First-principles data

crystal & case & method & remark & core-level C 1s binding energy (from the vacuum level of the adsorbate-free surface, calibrated to one measured line) [eV] \\
\hline
silanol-terminated SiO$_2$ (α-cristobalite, (101) face) with 4.9 single ≡Si–OH sites per nm² & C atom (in C9H16HfN2; bonded to 3 H and N; one of 3 alike) of the adsorbed product of the step O-Hf(C5H5)(NMe2)2* + H → O-Hf(C5H5)(NMe2)(NMeCH2)* + H2 (earlier: HfCp(NMe2)3 binds at O-H and loses NMe2 as HNMe2), 0.61 nm⁻² coverage & PBEsol ΔSCF on r2SCAN+rVV10 geometries & its lab check passed, but had no case like this; the product may have lower forms & 291.05 \\